DFT results

- gas-phase abstraction CuI + H → Cu + HI: transition-state theory with Eckart tunneling on PW6B95-D3(BJ)//ωB97X-D3(BJ) (remark: not checked against measurements; in ωB97M-V at 300 °C it's limited by collisions, so only an upper bound; overstated, as the saddle lies below the reactants; the pair may be trapped as a complex) log10 of the rate constant in cm³ molecule⁻¹ s⁻¹ (100 °C, high-pressure limit) -8.7, log10 of the rate constant in cm³ molecule⁻¹ s⁻¹ (200 °C, high-pressure limit) -8.6, log10 of the rate constant in cm³ molecule⁻¹ s⁻¹ (300 °C, high-pressure limit) -8.6, log10 of the rate constant in cm³ molecule⁻¹ s⁻¹ (400 °C, high-pressure limit) -8.6
- gas-phase conversion of InF3 to In(HCOO)F2 via protonolysis by HCOOH with release of HF: transition-state theory with Eckart tunneling on CCSD(T)//ωB97X-D3(BJ) (remark: the same calculation in ωB97M-V missed its lab check on rates; in ωB97M-V at 300 °C it's limited by collisions, so only an upper bound; overstated, as the saddle lies below the reactants; its basis overbinds saddles with such heavy atoms, so the barrier is probably too low) log10 of the rate constant in cm³ molecule⁻¹ s⁻¹ (100 °C, high-pressure limit) -9.4, log10 of the rate constant in cm³ molecule⁻¹ s⁻¹ (200 °C, high-pressure limit) -9.4, log10 of the rate constant in cm³ molecule⁻¹ s⁻¹ (300 °C, high-pressure limit) -9.3, log10 of the rate constant in cm³ molecule⁻¹ s⁻¹ (400 °C, high-pressure limit) -9.3
- the gas-phase protolysis Al(C2H5)3 + HCl → Al(C2H5)2Cl + C2H6: transition-state theory with Eckart tunneling on r2SCAN-D4//ωB97X-D3(BJ) (remark: the same calculation in ωB97M-V missed its lab check on rates; overstated, as the saddle lies below the reactants) log10 of the rate constant in cm³ molecule⁻¹ s⁻¹ (100 °C, high-pressure limit) -10.2, log10 of the rate constant in cm³ molecule⁻¹ s⁻¹ (200 °C, high-pressure limit) -10.8, log10 of the rate constant in cm³ molecule⁻¹ s⁻¹ (300 °C, high-pressure limit) -11.2, log10 of the rate constant in cm³ molecule⁻¹ s⁻¹ (400 °C, high-pressure limit) -11.4
- the gas-phase abstraction NbBr5 + CH3 → NbBr4 + CH3Br: transition-state theory with Eckart tunneling on PBE0-D3(BJ)//ωB97X-D3(BJ) (remark: not checked against measurements) log10 of the rate constant in cm³ molecule⁻¹ s⁻¹ (100 °C, high-pressure limit) -12.6, log10 of the rate constant in cm³ molecule⁻¹ s⁻¹ (200 °C, high-pressure limit) -12.5, log10 of the rate constant in cm³ molecule⁻¹ s⁻¹ (300 °C, high-pressure limit) -12.5, log10 of the rate constant in cm³ molecule⁻¹ s⁻¹ (400 °C, high-pressure limit) -12.4